Computed values

[QSGW with the vertex] TlCl in Pm-3m: QP energy gap at the vertex-corrected QSGW level = 3.92 eV, smallest direct gap in vertex-corrected quasiparticle self-consistent GW = 3.92 eV; vs expt.: band gap = 3.2 eV (cubic), smallest direct gap = 3.42 eV
[QSGW with the vertex] CsAlO2 (caesium aluminate) in Fd-3m, cubic: QP energy gap at the vertex-corrected QSGW level = 8.20 eV, smallest direct gap in vertex-corrected quasiparticle self-consistent GW = 8.21 eV
[QSGW with the vertex] LiCaH3 in Pm-3m, cubic: QP energy gap at the vertex-corrected QSGW level = 3.39 eV, smallest direct gap in vertex-corrected quasiparticle self-consistent GW = 4.93 eV
[QSGW with the vertex] Sc2CBr2 in R-3m, rhombohedral: QP energy gap at the vertex-corrected QSGW level = 1.97 eV, smallest direct gap in vertex-corrected quasiparticle self-consistent GW = 2.31 eV